Relaxed structures from a DFT study of these cases:
- atomic C on the Al-terminated Al3Ta(110) surface; 1.4 C atoms/nm²
- subsurface interstitial C under the Al-terminated Al3Ta(110) surface; 1.4 C atoms/nm²
- inward diffusion of C at the Al-terminated Al3Ta(110) surface; 1.4 C atoms/nm²
- outward diffusion of C at the Al-terminated Al3Ta(110) surface; 1.4 C atoms/nm²
- the transition state for diffusion of C into the Al-terminated Al3Ta(110) surface; 1.4 C atoms/nm²

They can include metastable forms, forms that only their symmetry keeps from distorting, and reference structures, such as a clean host or a free molecule. Many lattices were held, and may come from another functional. Learned potentials proposed many of the starting structures, and made any amorphous part.

A slab (42 Al, 1 C and 12 Ta atoms), relaxed in rev-vdW-DF2 with the first 18 atoms held:
55
Lattice="8.5481 0 0 -4.2741 8.1571 0 0 0 24.4" pbc="T T F"
Al 2.137 1.359 5.5
Al 6.411 1.359 5.5
Al -2.137 4.079 5.5
Al 2.137 4.079 5.5
Al -2.137 6.798 5.5
Al 2.137 6.798 5.5
Ta 0 0 6.859
Al 4.274 0 6.859
Al 0 2.719 6.859
Ta 4.274 2.719 6.859
Ta 0 5.438 6.859
Al 4.274 5.438 6.859
Al 2.137 1.359 8.219
Al 6.411 1.359 8.219
Al -2.137 4.079 8.219
Al 2.137 4.079 8.219
Al -2.137 6.798 8.219
Al 2.137 6.798 8.219
Al 0.037 0 9.578
Ta 4.264 0 9.588
Ta -0.003 2.702 9.631
Al 4.252 2.733 9.589
Al -0.022 5.424 9.589
Ta 4.271 5.455 9.632
Al 6.38 1.417 10.9
Al 2.106 6.74 10.9
Al 2.201 1.362 10.954
Al -2.128 4.086 10.963
Al 2.146 4.071 10.963
Al -2.073 6.795 10.954
Ta 0.061 0 12.322
Al 4.483 0 12.345
Al 0.045 2.733 12.339
Ta 4.271 2.741 12.328
Ta -0.003 5.416 12.328
Al 4.319 5.424 12.339
C 6.582 0 12.364
Al 2.193 1.362 13.681
Al -2.117 4.101 13.662
Al 2.157 4.057 13.662
Al -2.081 6.795 13.681
Al 6.362 1.451 13.772
Al 2.088 6.706 13.772
Ta 0 2.709 15.036
Ta 4.274 5.449 15.036
Ta 4.248 0 15.096
Al 0.027 0 15.303
Al 4.26 2.727 15.3
Al -0.014 5.43 15.301
Al 2.134 1.378 16.331
Al 2.133 4.098 16.313
Al 6.407 4.059 16.313
Al -2.141 6.779 16.331
Al 6.417 1.339 16.381
Al 2.143 6.818 16.381

A slab (42 Al, 1 C and 12 Ta atoms), relaxed in rev-vdW-DF2 with the first 18 atoms held:
55
Lattice="8.5481 0 0 -4.2741 8.1571 0 0 0 24.4" pbc="T T F"
Al 2.137 1.359 5.5
Al 6.411 1.359 5.5
Al -2.137 4.079 5.5
Al 2.137 4.079 5.5
Al -2.137 6.798 5.5
Al 2.137 6.798 5.5
Ta 0 0 6.859
Al 4.274 0 6.859
Al 0 2.719 6.859
Ta 4.274 2.719 6.859
Ta 0 5.438 6.859
Al 4.274 5.438 6.859
Al 2.137 1.359 8.219
Al 6.411 1.359 8.219
Al -2.137 4.079 8.219
Al 2.137 4.079 8.219
Al -2.137 6.798 8.219
Al 2.137 6.798 8.219
Al 0.019 5.47 9.533
Al 8.533 0.026 9.628
Al 4.254 2.684 9.588
Ta 4.231 5.448 9.599
Ta 0.022 8.153 9.63
Ta -0.03 2.776 9.743
Al 6.173 4.226 10.756
Al -2.101 6.799 10.948
Al 2.19 1.284 10.982
Al 2.188 4.026 10.961
Al 2.161 6.758 10.959
Al 6.492 1.38 11.093
C -1.026 3.333 11.669
Ta -0.007 5.201 12.22
Al 4.259 5.292 12.342
Ta 4.291 2.568 12.365
Ta 4.331 7.948 12.374
Al 0.064 7.999 12.357
Al 0.346 2.407 12.569
Al 6.531 3.773 13.592
Al 6.497 1.118 13.75
Al 2.21 3.874 13.732
Al -2.065 6.534 13.656
Al 2.175 6.58 13.688
Al 2.269 1.089 13.758
Ta 4.35 5.189 15.023
Ta 0.082 7.908 15.067
Ta 0.099 2.443 15.209
Al 4.351 2.477 15.284
Al 0.068 5.179 15.253
Al 4.349 7.897 15.331
Al 6.48 3.835 16.293
Al -2.057 6.532 16.313
Al 2.201 6.538 16.334
Al 2.232 1.099 16.386
Al 6.474 1.097 16.387
Al 2.233 3.852 16.374

A slab (42 Al, 1 C and 12 Ta atoms), relaxed in rev-vdW-DF2 with the first 18 atoms held:
55
Lattice="8.5481 0 0 -4.2741 8.1571 0 0 0 24.4" pbc="T T F"
Al 2.137 1.359 5.5
Al 6.411 1.359 5.5
Al -2.137 4.079 5.5
Al 2.137 4.079 5.5
Al -2.137 6.798 5.5
Al 2.137 6.798 5.5
Ta 0 0 6.859
Al 4.274 0 6.859
Al 0 2.719 6.859
Ta 4.274 2.719 6.859
Ta 0 5.438 6.859
Al 4.274 5.438 6.859
Al 2.137 1.359 8.219
Al 6.411 1.359 8.219
Al -2.137 4.079 8.219
Al 2.137 4.079 8.219
Al -2.137 6.798 8.219
Al 2.137 6.798 8.219
Al 0.011 0.019 9.616
Ta 4.309 0.014 9.633
Al 4.269 2.714 9.575
Al 0.053 5.462 9.562
Ta 4.229 5.451 9.606
Ta -0.055 2.752 9.75
Al -2.252 4.384 10.687
Al 2.205 1.338 10.994
Al 6.483 1.284 11.01
Al 2.161 4.025 10.982
Al 2.162 6.739 10.974
Al -2.087 6.882 10.965
C -1.473 3.154 11.833
Ta 4.391 2.637 12.328
Ta -0.015 5.242 12.279
Al 4.278 5.352 12.332
Ta 4.346 7.998 12.367
Al 0.086 8.052 12.359
Al 0.225 2.488 12.514
Al 2.276 1.162 13.733
Al -2.012 3.887 13.729
Al 2.241 3.889 13.714
Al -2.058 6.606 13.669
Al 2.189 6.605 13.69
Al 6.54 1.15 13.755
Ta 4.377 5.24 15.018
Ta 0.102 7.948 15.062
Ta 0.128 2.503 15.18
Al 4.395 2.524 15.264
Al 0.097 5.232 15.297
Al -4.164 7.951 15.334
Al -2.03 6.584 16.326
Al 2.237 6.598 16.337
Al 6.502 1.147 16.389
Al 2.264 1.155 16.368
Al 2.267 3.895 16.355
Al 6.505 3.877 16.369

A slab (42 Al, 1 C and 12 Ta atoms), relaxed in rev-vdW-DF2 with the first 18 atoms held:
55
Lattice="8.5481 0 0 -4.2741 8.1571 0 0 0 24.4" pbc="T T F"
Al 2.137 1.359 5.5
Al 6.411 1.359 5.5
Al -2.137 4.079 5.5
Al 2.137 4.079 5.5
Al -2.137 6.798 5.5
Al 2.137 6.798 5.5
Ta 0 0 6.859
Al 4.274 0 6.859
Al 0 2.719 6.859
Ta 4.274 2.719 6.859
Ta 0 5.438 6.859
Al 4.274 5.438 6.859
Al 2.137 1.359 8.219
Al 6.411 1.359 8.219
Al -2.137 4.079 8.219
Al 2.137 4.079 8.219
Al -2.137 6.798 8.219
Al 2.137 6.798 8.219
Ta 4.274 0.029 9.639
Ta 0 2.666 9.571
Al 4.274 2.73 9.586
Al 0.001 5.524 9.553
Al 4.274 8.122 9.601
Ta 4.274 5.435 9.658
Al 2.141 1.384 10.962
Al 6.407 1.384 10.962
C 0 4.149 11.008
Al 2.187 4.123 10.992
Al 6.361 4.123 10.992
Al -2.141 6.867 10.997
Al 2.141 6.867 10.997
Ta 0 0.07 12.34
Ta 4.274 2.816 12.332
Al 4.275 0.127 12.359
Al 0.001 2.736 12.426
Al 4.274 5.524 12.389
Ta 0 5.582 12.475
Al 2.139 1.453 13.705
Al 6.409 1.454 13.705
Al -2.15 4.185 13.748
Al 2.15 4.185 13.749
Al -2.162 6.905 13.723
Al 2.162 6.904 13.723
Ta 4.274 0.088 15.068
Ta 0 2.823 15.085
Ta 4.274 5.533 15.091
Al 0 0.103 15.314
Al 4.274 2.808 15.315
Al 0 5.536 15.409
Al 2.139 1.454 16.351
Al 6.408 1.454 16.351
Al -2.147 4.169 16.376
Al 2.147 4.17 16.376
Al -2.144 6.899 16.364
Al 2.144 6.9 16.364
